{"formula": "adsorbate-free Co (0001) facet", "case": "surface Co atom (bonded to 9 Co, and to C of the adsorbate; 0.1 Å above the adsorbate-free surface's top heavy atom; one of 3 alike) beside reacted ZnMe2 (split into CH3Zn (on Co) and CH3 (on Co)), coverage 1.19 × 10¹⁴ cm⁻²", "xc": "r2SCAN ΔSCF on r2SCAN+rVV10 geometries", "remark": "its lab check passed, but had no case like this; its calibration, in a metal, may not carry over; other products may be lower; about the mean of a spin-split line", "core-level Co 2p3/2 binding energy (from the Fermi level, calibrated to one measured line) [eV]": 778.35}